DFT results

Within revTPSS, cubic MgScIrNi (F-43m) (on the lattice of MgScIrRh) is found to have a D(E) averaged from about 0.2 eV below to about 0.2 eV above EF of 0.402 states/eV per atom, a mean carrier speed at the Fermi energy of 4.129 10⁵ m/s and a maximum spin magnetic moment on a single atom of 0.000 μ_B.
tetragonal LaCoGa3 (I4mm) (on the lattice of LaCoSi3) was studied in LAK, where its D(E) averaged from about 0.2 eV below to about 0.2 eV above EF equals 0.697 states/eV per atom.
Within WC, tetragonal VZnAl2 (I-4m2) is found to have a D(E) averaged from about 0.2 eV below to about 0.2 eV above EF of 0.565 states/eV per atom and a mean carrier speed at the Fermi energy of 3.282 10⁵ m/s.
tetragonal ScMo5 (P4/mmm) was studied in vdW-DF-cx, where its D(E) averaged from about 0.2 eV below to about 0.2 eV above EF equals 0.752 states/eV per atom.
tetragonal CaV2Ga4 (I4/mmm) was studied in PBEsol+SOC, where its D(E) averaged from about 0.2 eV below to about 0.2 eV above EF equals 0.710 states/eV per atom.
Within BEEF-vdW, TaMoSe2Te2 (P3m1) (+1.6% biaxial strain in the (0001) plane) is found to have a D(E) averaged from about 0.2 eV below to about 0.2 eV above EF of 0.510 states/eV per atom, an energy relative to the unstrained structure of 5.806 meV atom⁻¹ and a direction-averaged in-plane stress σip (positive for tension) of 2.330 GPa.
Within PBEsol+D3(BJ), orthorhombic Cu2GeTe3 (copper germanium telluride) (Imm2) is found to have a D(E) averaged from about 0.2 eV below to about 0.2 eV above EF of 0.189 states/eV per atom.
Within revTPSS, cubic ZrTaMo2 (Fm-3m) is found to have a D(E) averaged from about 0.2 eV below to about 0.2 eV above EF of 1.157 states/eV per atom and a mean carrier speed at the Fermi energy of 5.271 10⁵ m/s.